Q: What does ωB97X-D3(BJ) give for the reactant complex of the gas-phase protolysis Rh(hfac)(CO)2 + (CH3)2NNH2 → Rh(CH3N(CH3)NH)(CO)2 + Hhfac (singlet; Hhfac: hexafluoroacetylacetone (enol), hfac: hexafluoroacetylacetonate)?
A: The Rh-O distance (bond that the reaction breaks) is 2.09 Å, the Rh-O Mayer bond order (bond that the reaction breaks) is 0.40, the H-N distance (bond that the reaction breaks) is 1.02 Å, the H-N Mayer bond order (bond that the reaction breaks) is 0.98, the Rh-N distance (bond that the reaction forms) is 2.18 Å and the Rh-N Mayer bond order (bond that the reaction forms) is 0.35.